Calculated properties

compound; space group; functional; result
La4Pd; I4/m, no. 87; DFT-r2SCAN; net magnetization 0.00 μB/atom
Sr2Ni3IrSb4; P-4m2; DFT-r2SCAN; atomic volume 21.0 Å³ per atom
BaCeCrN4; P21/m; DFT-r2SCAN; ΔE(VB1–VB2) 0.00 eV
MgZr4Co5; P4/mmm; DFT-r2SCAN; "Re(ε) at 633 nm 7.8; absorptive part ε2 of the complex permittivity for 633 nm light 18"
CoAm2(SO4)2(TeO3)2; P-1, no. 2; r2SCAN+U; computed VBM–CBM gap 0.65 eV
RbBe2AlF8; R-3m, no. 166; DFT-r2SCAN; atomic volume 14.2 Å³ per atom
EuGaTeO6; P-31c, no. 163; DFT-HSE06; computed smallest direct band-gap energy Eg,dir 3.29 eV
C9H12Br2CuN4O3; P-1, no. 2; r2SCAN+rVV10; "nearest-neighbour bond length d(O–H) 0.98 Å; nearest-neighbour bond length d(N–H) 1.02 Å; nearest-neighbour bond length d(C–H) 1.08 Å; nearest-neighbour bond length d(C–O) 1.26 Å; nearest-neighbour bond length d(C–N) 1.29 Å; smallest carbon–carbon separation d_min 1.37 Å"
Fr2SbF8; C2/m; DFT-HSE06; largest sphere-integrated F moment magnitude 0.48 μ_B
SrYCuTe3; Cmcm, no. 63; r2SCAN+rVV10; enthalpy of formation -1.42 eV/atom
C16H12CdN6O4; C2/c, no. 15; r2SCAN+rVV10; "number of 4d electrons per cadmium atom in filled states 10; occupied Cd 4d band center relative to the valence band maximum -6.95 eV; number of 2p electrons per carbon atom in filled states 2.5; occupied C 2p band center relative to the valence band maximum -5.75 eV; number of 2p electrons per oxygen atom in filled states 4.8; occupied O 2p band center relative to the valence band maximum -3.61 eV"
KCeAgSe3; P21/m, no. 11; r2SCAN+rVV10 shifted to the HSE06 gap; "computed E_onset − Eg 0.07 eV; direct absorption edge (α = 10 μm⁻¹) 1.91 eV; α_dir(589 nm) 11 per μm; theoretical maximum power conversion efficiency of a 0.5 μm thick solar cell from direct absorption 29.0 %"
Rb2MnU3O12; R-3m, no. 166; r2SCAN+U shifted to the HSE06 gap; "direct absorption edge (α = 1 μm⁻¹) 3.17 eV; computed E_onset − Eg 0.17 eV; direct absorption edge (α = 10 μm⁻¹) 3.61 eV; α_dir(589 nm) 0.00 per μm; theoretical maximum power conversion efficiency of a 0.5 μm thick solar cell from direct absorption 2.7 %"
Ac2Pt3GaSi4; P-4m2, no. 115; DFT-r2SCAN; "unscreened Drude plasma energy 4.44 eV; lowest principal unscreened plasma frequency 2.19 eV; ħω of the lowest plasmon 14.96 eV; solar absorptance αs (opaque) 44 %; luminous transmittance of a 10 nm thick film 31 %; energy width ΔE of the hyperbolic window 0.00 eV"
Ta2V3Sn; P63/mmc; DFT-r2SCAN; "mean Ta Bader volume 18.1 Å^3; mean V Bader volume 13.0 Å^3; mean Sn Bader volume 20.8 Å^3"
LaZnGa3; I4mm, no. 107; DFT-r2SCAN; "CIE L* 82; a* value 2; b* value 0.00; colour coordinate C* (CIELAB) 2"